[DFT-LDA] Sc3AlN4 [R-3m], neutral Al vacancy, 32-atom cell: calculated widest gap near the Fermi level = 0.400 eV, calculated gap between filled and empty levels = 0.000 eV
[DFT (PBEsol)] Cs2PtH3F3 [Fmm2], (110) surface, 9.3 Å film: electron affinity = 3.0 eV
[PW91] ordered NbAs0.5P0.5 [Imm2], (010) facet, 5.1 Å slab (remark: doubtful: it includes the strain energy of another functional's geometry): surface energy = 2.5 J/m²
[WC] hcp Al [P63/mmc], (10-10) facet, 12.3 Å slab (remark: doubtful): density of states within about 0.2 eV of the Fermi level = 0.427 states/eV per atom